Computed values

short-circuited TaN(111)/Al0.67Sc0.33N(0001)/TaN(111) capacitor with a wurtzite film and Ta-terminated electrodes, 8 cation planes thick, ordered alloy with zigzag chains of the rarer cation, rock-salt TaN strained to fit the film, abrupt single-domain model, polarized from bottom to top, with one N moved from the film's outermost layer into the electrode at the bottom interface, one per 55 Å², neutral cell, planes counted from the interface that the polarization points away from / r2SCAN+rVV10 (remark: not checked against measurements; the electrode is strained by up to 5.4%; an electrode reconstructed) / out-of-plane component of the cation–anion relative polar displacement for cation layer 1: 0.36 Å / out-of-plane component of the cation–anion relative polar displacement for cation layer 2: 0.46 Å / out-of-plane component of the cation–anion relative polar displacement for cation layer 3: 0.47 Å / out-of-plane component of the cation–anion relative polar displacement for cation layer 4: 0.47 Å / out-of-plane component of the cation–anion relative polar displacement for cation layer 5: 0.47 Å / out-of-plane component of the cation–anion relative polar displacement for cation layer 6: 0.47 Å
C on Ga's site with added H near the interface of Si3N4 on the polar faces of GaN, 0.5 Å inside GaN from interface 1, Si3N4/GaN on the (0001) Ga face / HSE06 (remark: one site in one model; shallow levels aren't counted; includes a wider rearrangement of the stack) / most stable defect charge state with the Fermi energy at the valence-band maximum of GaN: 2 e / thermodynamically stable charge state at E_F = E_CBM in GaN: 0.00 e
TiN/o-Hf0.5Zr0.5O2/TiN stack in short circuit ((001)-oriented Pca2_1 film, Ti-terminated (111) electrodes), 8 cation planes thick, ordered alloy, rock-salt TiN strained to fit the film, abrupt single-domain model, polarization counted from cubic fluorite, with W in place of the metal of the electrode's first plane at its top interface, polarized toward the top interface, planes counted from the interface that the polarization points away from / r2SCAN+rVV10 (remark: not checked against measurements) / DOS(E_F) of cation plane 7: 0.0036 per eV per cation / DOS(E_F) of cation plane 8: 0.065 per eV per cation
amorphous multicomponent oxide with In, Ga and Zn cations in a mole ratio of 2:1:2, O atom (bonded to 1 In and 3 Zn; 3.81 Å from the defect) at two interstitial H from a split H2 (charge 0; as one H on metal and a hydroxyl; the metals nearest to either H are In at 1.9 Å, Zn at 2.4 Å, Zn at 2.4 Å, Zn at 2.5 Å and Zn at 2.5 Å) / LAK on r2SCAN geometries (remark: such values missed their lab check; a learned potential made the glass) / C_Q (e²qQ/h) of ¹⁷O: 1.11 MHz
reaction Ni2Al3(s) + Ni(CH2CHCH2)2(g) → 3 NiAl(s) + 7/2 C(s) + 5/2 CH4(g) / RPBE//rev-vdW-DF2 (remark: this method missed its lab check, putting depositions too far uphill) / ΔE_el for the reaction: -4.11 eV / ΔG_rxn (200 °C, each gas at 1 bar): -4.94 eV / ΔG_rxn (300 °C, each gas at 1 bar): -5.10 eV / ΔG_rxn (400 °C, each gas at 1 bar): -5.25 eV
amorphous In-Zn-O with In:Zn = 2:1, In atom (bonded to 6 O; 3.94 Å from the defect) at an O vacancy holding one H (charge -1; as H on metal; the missing O was bonded to 3 In and 1 Zn; nearest metals In at 1.8 Å, In at 2.3 Å, Zn at 2.7 Å, In at 3.7 Å and In at 3.8 Å) / LAK on r2SCAN geometries (remark: such values missed their lab check, which had only other elements; a learned potential made the glass; it may ionize in a larger cell; metals trap two of the electrons, and in HSE06 such forms are almost never as stable as charge +1) / ¹¹⁵In NQCC (C_Q): 134 MHz
h-BN in P63/mmc, B on N's site next to Mg on B's site, at the measured lattice, charge +2, spin 1/2, about Cs symmetry, nucleus: B with 3 N at 1.43 to 1.48 Å, 2.52 Å from the atom with the most spin, mean of 2 alike / PBEsol on HSE06 geometries / a_iso(¹¹B): 13.8 MHz / ¹¹B anisotropic hyperfine constant b (A∥ = a + 2b): 1.39 MHz / ¹¹B quadrupolar coupling constant C_Q: 3.43 MHz / site spin magnetisation (Voronoi-cell integration): 0.010 electrons
C-type yttrium sesquioxide, Al substitutional on Y, Y site type: 6 × O at mean 2.28 Å, spin polarization 2 μB at q = +2 and 1 μB at q = +1 / DD-r2SCAN + one-dimensional multiphonon theory with HSE06 coupling (remark: the host also self-traps holes; from an extrapolated curve; such values missed their lab check badly, and real capture can be far faster) / direct multiphonon-emission cross section for valence-band hole capture at 300 K, q = +1: 5.5e-19 cm²